DFT results

According to DFT-r2SCAN, an In atom (bonded to 6 O; to 5 O without the defect; 3.64 Å from the defect) at an O vacancy holding one H (charge -1; as H on metal; the missing O was bonded to 3 In; nearest metals Ga at 1.6 Å, In at 2.1 Å, In at 2.1 Å, In at 2.2 Å and In at 3.9 Å) in amorphous InGaZnO_x (In/Ga/Zn molar ratio 10/1/1) (remark: not checked against measurements; a learned potential made the glass; it may ionize in a larger cell; metals trap two of the electrons, and in HSE06 such forms are almost never as stable as charge +1; without the cell's charged background, about 0.2 eV higher per unit of positive charge; with the core hole its sign may differ) has an initial-state In 1s binding-energy shift (relative to its element's mean in the defect-free film) of 0.33 eV and an initial-state In 1s binding-energy shift (relative to the same atom without the defect) of 0.16 eV.
According to DFT-r2SCAN, an In atom (bonded to 4 O; to 5 O without the defect; 2.51 Å from the defect) at an O vacancy holding one H (charge -1; as H on metal; the missing O was bonded to 4 In; nearest metals In at 1.9 Å, In at 2.0 Å, In at 2.5 Å, In at 2.7 Å and Ga at 3.6 Å) in amorphous InGaZnO4 of low density (5.53 g/cm³) (remark: not checked against measurements; a learned potential made the glass; metals trap two of the electrons, and in HSE06 such forms are almost never as stable as charge +1; includes a lasting rearrangement of the glass; without the cell's charged background, about 0.2 eV higher per unit of positive charge; with the core hole its sign may differ) has an initial-state In 1s binding-energy shift (relative to its element's mean in the defect-free film) of 0.17 eV and an initial-state In 1s binding-energy shift (relative to the same atom without the defect) of 0.24 eV.